Simulation summary

4H-silicon carbide, Hf(Si) defect, 4H, Si(k) site, neutral charge state, defect concentration 1×10²⁰ cm⁻³ | PBEsol (partly with r2SCAN force constants) + T-matrix and Boltzmann transport (remark: the same calculation in r2SCAN missed its lab check; from a small supercell, whose images affect the defect strongly) | mean phonon-defect scattering rate from the mass change alone (2 THz): 3.8 ns⁻¹ | mean phonon-defect scattering rate from the mass change alone (3 THz): 49 ns⁻¹ | mean phonon-defect scattering rate from the mass change alone (4 THz): 650 ns⁻¹ | mean phonon-defect scattering rate from the mass change alone (6 THz): 110 ns⁻¹ | mean phonon-defect scattering rate from the mass change alone (8 THz): 59 ns⁻¹ | mean phonon-defect scattering rate from the mass change alone (12 THz): 68 ns⁻¹